formula	symmetry	system	method	remark	energy of formation [eV/atom]
Ti5Ir	P4/mmm	-	HSE06 hybrid DFT	-	-0.36
VPd4Si5	P3m1	-	HSE06 hybrid DFT	-	-0.27
Zr₃HfSb₂As₂	P3m1	-	SevenNet-0 (machine-learned potential)	-	-0.91
Sn₃NiPd₁₂	P4/mmm	-	DFT (PBEsol)	-	-0.38
Ti5VRhNi	Pmm2	-	HSE06 hybrid DFT	-	-0.29
Hf₂SnBaO₆	Pmm2	-	SevenNet-l3i5 (machine-learned potential)	-	-2.94
RhIrSrO₆	P3̄1m	-	MACE-MPA-0 (machine-learned potential)	-	-1.39
NbMoHf	P3m1	-	MS2	doubtful: it includes the strain energy of another functional's geometry	-0.01
Pt₄Sr₂Si₃	I4̄m2	-	OFR2	doubtful: it includes the strain energy of another functional's geometry	-0.87
Mn₂SbN	P6̄m2	-	r2SCAN+rVV10	not the ground state; doubtful: it includes the strain energy of another functional's geometry	0.03
Ti₃ZrB₂	P1̄	-	HSE06 hybrid DFT	doubtful: it includes the strain energy of another functional's geometry	-0.56
SnAuBa	Pmmm	-	r2SCAN meta-GGA	doubtful: it includes the strain energy of another functional's geometry	-0.73
CaGe2O5	P-1	-	SCAN	doubtful: it includes the strain energy of another functional's geometry	-2.31
Nb2SSeTe2	P3m1	P3m1 order with 4% unlike pairs	r2SCAN+D3(BJ)	-	-0.79
C₁₀H₈BrP₃O₂	P2₁/m	-	r2SCAN+D3(BJ)	-	-0.15
Pb4CdSe2Te3	R3m	-	rSCAN	doubtful: it includes the strain energy of another functional's geometry	-0.40
BaCaIr2O8	C2	-	BLYP	doubtful: it includes the strain energy of another functional's geometry	-1.70
InRh₂YGe	P4/nmm	-	rVV10	doubtful: it includes the strain energy of another functional's geometry	-0.70
HfSb2	Pnma	-	DFT (PBEsol)	-	-0.47
TiCoN₂	P3m1	-	r2SCAN+rVV10	doubtful: it includes the strain energy of another functional's geometry	-0.90
TiCu₂Te₃	P2₁/m	-	PET-OMat-S (machine-learned potential)	doubtful: it includes the strain energy of another functional's geometry	-0.41
Y4SbTe3	Cmmm	-	SevenNet-l3i5 (machine-learned potential)	-	-1.33
BaLaN	P4/nmm	-	optB88-vdW	-	-1.05
CoFePt₂	Imm2	-	RPA@PBEsol	doubtful: it includes the strain energy of another functional's geometry	-0.13